AlN, Hf_Al–Ga_Al, charge 0, spin 1/2, about C1 symmetry, nucleus: Hf with 5 N at 2.02 to 2.94 Å, part of the defect and with the most spin | r2SCAN on HSE06 geometries (remark: hardly checked against measurements for such a metal; the orbital term is left out, and may be large; the isotropic part lacks core polarization) | ¹⁷⁷Hf isotropic hyperfine parameter a_iso 133 MHz | ¹⁷⁷Hf anisotropic hyperfine parameter b (A∥ = a + 2b) 24.2 MHz
argutite (GeO2), Mn_Ge defect, charge -1, spin 2, about D2h symmetry, nucleus: Ge with 6 O at 1.87 to 1.93 Å, 3.41 Å from the atom with the most spin, mean of 4 alike | PBEsol on HSE06 geometries | ⁷³Ge quadrupolar coupling constant 12.9 MHz | spin density integrated over the atom's Voronoi cell 0.003 electrons
ZrSi2 in Cmcm, vacancy-mediated Fe diffusion, on Zr's site, paired with a Zr vacancy, axes c < a < b, rich limits from the pure elements or spontaneous vacancy formation, competing phases ignored | PBEsol on r2SCAN geometries (remark: the same calculation in r2SCAN missed its lab check; may not be converged with the cell's size; diffusion in real samples may be far faster) | activation energy of diffusion with equilibrium vacancies, Zr-rich 6.54 eV | activation energy of diffusion with equilibrium vacancies, Si-rich 4.26 eV
3C-SiC in F-43m, Cu on Si's site, 3C polytype, charge 0, spin 3/2, about Td symmetry, nucleus: C with 3 Si at 1.86 Å and 1 Cu at 2.01 Å, 2.01 Å from the atom with the most spin, mean of 4 alike | PBEsol on HSE06 geometries | isotropic ¹³C hyperfine coupling constant 12.7 MHz | b(¹³C) (where A∥ = a + 2b) 9.23 MHz | spin density integrated over the atom's Voronoi cell 0.347 electrons